tetragonal Al2Fe2Ge (No. 139), (110) surface plane; r²SCAN; surface energy 1.13 J/m²
CoPd5Pb2Bi2Se4 (P1); r²SCAN; energy of formation -0.36 eV per atom